Computed values

* YSc2Ga2N5 in I4/mmm: LAK (remark: doubtful: it includes the strain energy of another functional's geometry) formation energy per atom -1.1 eV atom⁻¹
* Ga3Au6Nb2Ta in No. 65: MACE-MPA-0 (machine-learned potential) polycrystalline transverse sound velocity 1.188 km s⁻¹, Debye temperature derived from elastic moduli 155.6 K
* Ni3CoS4 in No. 215: optB88-vdW density of states within about 0.2 eV of the Fermi energy 0.786 states/eV per atom, spin polarization near EF 28.34 %, highest spin moment of any atom 0.980 Bohr magnetons
* TlSbF6 in R-3: PET-MAD-S 1.6 (machine-learned potential) formation energy per atom -2.5 eV atom⁻¹
* Ba2Sb2O5 in No. 14: MACE-MPA-0+D3(BJ) (machine-learned potential) Voigt–Reuss–Hill shear modulus 28.26 GPa, Young's modulus (Voigt–Reuss–Hill average) 73.76 GPa, highest zone-center phonon frequency of the computed cell 623.3 cm-1, Poisson's ratio (Voigt–Reuss–Hill average) 0.305, longitudinal wave velocity of the polycrystalline aggregate 4.047 km s⁻¹, polycrystalline transverse sound velocity 2.143 km s⁻¹
* ordered Cd0.5Hg0.25Zn0.25S in No. 38: PBEsol minimum optical phonon frequency ω_min at the Γ point (imaginary modes negative) 26.01 cm-1
* MgSiP2O8 in C2/m: PBEsol formation energy per atom -2.5 eV atom⁻¹
* ordered Zn2AsI0.5Br0.5 in No. 82, (100)-plane biaxial strain: -0.8%: evGW0@r²SCAN calculated band-gap energy 2.5 eV